DFT results

With r2SCAN+rVV10 on r2SCAN geometries, we obtain for cleavage along a (111) plane decorated with H interstitials in Al (No. 225) (3.63 H atoms/nm² (1 per 4 primitive surface cells), charge-neutral supercell, cleaved between atomic layers 2.30 Å apart) (remark: not checked against measurements) a change in unrelaxed cleavage energy per H atom with respect to the pristine crystal of -0.54 eV, a maximum traction under rigid separation (estimated at the r2SCAN peak-traction opening) of 11.7 GPa and a peak traction change Δσ_max/σ_max,0 relative to the pure crystal (estimated at the r²SCAN peak opening) of -16.7 %.

Calculations on cleavage along a (0001) plane decorated with H interstitials in Co (No. 194) (2 H per primitive in-plane unit cell (planar density 38.25 × 10¹⁴ cm⁻²), electrically neutral cell, fracture plane between layers originally 1.98 Å apart) with r2SCAN on rescaled PBEsol geometries (remark: not checked against measurements) yield a change in unrelaxed cleavage energy per H atom with respect to the pristine crystal of -0.22 eV, a critical cleavage stress σ_c for rigid separation, estimated at the PBEsol peak-stress opening of 30.1 GPa and a relative change in maximum cleavage stress compared with the pristine crystal, estimated at the PBEsol peak-stress separation of -13.6 %.

Calculations on cleavage through a sheet of interstitial H in the (111) plane of Pt (Fm-3m) (3.72 H per nm² or 1 per 4 primitive cells of the plane, neutral cell, cut between atomic planes 2.27 Å apart) with PBEsol on rescaled r2SCAN geometries (remark: not checked against measurements) yield a change in unrelaxed cleavage energy per H atom with respect to the pristine crystal of -1.01 eV, a maximum traction under rigid separation (estimated at the r2SCAN peak-traction opening) of 26.0 GPa and a peak traction change Δσ_max/σ_max,0 relative to the pure crystal (estimated at the r²SCAN peak opening) of -15.2 %.

With RPBE on rescaled r2SCAN geometries, we obtain for cleavage along a (110) plane decorated with H interstitials in Cu (No. 225) (2.77 H atoms/nm² (1 per 4 primitive surface cells), charge-neutral supercell, cleaved between atomic layers 1.26 Å apart) (remark: not checked against measurements) a change in unrelaxed cleavage energy per H atom with respect to the pristine crystal of -0.41 eV, a maximum traction under rigid separation (estimated at the r2SCAN peak-traction opening) of 16.8 GPa and a peak traction change Δσ_max/σ_max,0 relative to the pure crystal (estimated at the r²SCAN peak opening) of -3.9 %.

Calculations on cleavage through a sheet of interstitial H in the (111) plane of Si (Fd-3m) (1.95 H per nm² or 1 per 4 primitive cells of the plane, neutral cell, cut between atomic planes 2.36 Å apart) with r2SCAN+rVV10 on r2SCAN geometries (remark: not checked against measurements; may be of another magnetic state) yield a change in unrelaxed cleavage energy per H atom with respect to the pristine crystal of -2.24 eV, a maximum traction under rigid separation (estimated at the r2SCAN peak-traction opening) of 18.0 GPa and a peak traction change Δσ_max/σ_max,0 relative to the pure crystal (estimated at the r²SCAN peak opening) of -20.7 %.

With r2SCAN, we obtain for cleavage along a (10-10) plane decorated with H interstitials in AlN (No. 186) (wurtzite phase, H areal density 3.24 nm⁻², i.e. 1 per 2 in-plane primitive cells, no net charge, cleavage between atomic layers separated by 1.79 Å, mixed Al/N termination on each side) (remark: not checked against measurements) a change in unrelaxed cleavage energy per H atom with respect to the pristine crystal of -1.14 eV, an ideal cleavage strength (rigid separation) of 41.4 GPa and a relative change in cohesive strength (peak traction) vs. the pure crystal of -7.1 %.

Calculations on cleavage along a (0001) plane decorated with H interstitials in Ru (No. 194) (2 H per primitive in-plane unit cell (planar density 31.58 × 10¹⁴ cm⁻²), electrically neutral cell, fracture plane between layers originally 2.13 Å apart) with RPBE on rescaled r2SCAN geometries (remark: not checked against measurements) yield a change in unrelaxed cleavage energy per H atom with respect to the pristine crystal of -0.38 eV, a maximum traction under rigid separation (estimated at the r2SCAN peak-traction opening) of 27.6 GPa and a peak traction change Δσ_max/σ_max,0 relative to the pure crystal (estimated at the r²SCAN peak opening) of -19.0 %.

With PBEsol on rescaled r2SCAN geometries, we obtain for cleavage along a (01-12) plane decorated with H interstitials in Al2O3 (No. 167) (corundum structure, 8.2 H/nm² (2 per primitive surface cell), charge-neutral cell, cleaved between atomic planes spaced 1.35 Å apart, both surfaces O-terminated) (remark: not checked against measurements) a change in unrelaxed cleavage energy per H atom with respect to the pristine crystal of -0.78 eV, a maximum traction under rigid separation (estimated at the r2SCAN peak-traction opening) of 31.8 GPa and a peak traction change Δσ_max/σ_max,0 relative to the pure crystal (estimated at the r²SCAN peak opening) of -20.7 %.